First-principles data

## reaction Rh(CH2CHCHCH2)(Cp)* → Rh(Cp)* + CH2CHCHCH2* on Rh(111) precovered with 7.6 CO per nm², lateral cell area: 1.57 nm²
harmonic transition-state theory on r²SCAN+rVV10//rev-vdW-DF2 results
remark: the same calculation in rev-vdW-DF2 missed its lab check on clean surfaces' barriers; a lower path may have been missed; DFT didn't follow the whole path; the slab's lower magnetic state isn't used; may be too fast, as any rise to the separated fragments isn't counted
log10(sr) at 300 °C, with sr the reactive sticking coefficient without blocking by the layer: 0.0

## the reaction CH3OH* → CH3O* + H* on Ru(0001) precovered with 1.3 dmbd per nm², 1.59 nm² cell, dmbd: 2,3-dimethylbutadiene
harmonic transition-state theory on rev-vdW-DF2 results
remark: this method missed its lab check on clean surfaces' barriers; any barrier to entering the layer is left out
log10(sr) at 300 °C, with sr the reactive sticking coefficient without blocking by the layer: -1.3